DFT results

* Al6GaAu2 (Immm): DFT-r2SCAN Al 3p orbital occupancy per atom 2.1, mean energy of the filled aluminum 3p states measured from the Fermi level -4.13 eV
* Na3PaU2S6 (C2/m): DFT-r2SCAN Pa 6d orbital occupancy per atom 2.5, Pa 5f orbital occupancy per atom 1.8, mean energy of the filled protactinium 5f states measured from the Fermi level -1.49 eV, U 6d orbital occupancy per atom 2.3, U 5f orbital occupancy per atom 3.0, mean energy of the filled uranium 5f states measured from the Fermi level -1.06 eV
* Fe2SnBr8 (C2/m): r2SCAN+U+rVV10 Fe 3d orbital occupancy per atom 6.0, iron 3d band centre (filled states only, valence band top at zero) -5.99 eV, Sn 5s orbital occupancy per atom 1.9, tin 5s band centre (filled states only, valence band top at zero) -4.99 eV, Sn 5p orbital occupancy per atom 1.5, Br 4p orbital occupancy per atom 5.4
* Pt9RhV2 (P4/mmm): DFT-r2SCAN V 3d orbital occupancy per atom 3.7, mean energy of the filled vanadium 3d states measured from the Fermi level -2.27 eV, Rh 4d orbital occupancy per atom 8.3, mean energy of the filled rhodium 4d states measured from the Fermi level -2.25 eV, Pt 5d orbital occupancy per atom 8.9, mean energy of the filled platinum 5d states measured from the Fermi level -3.84 eV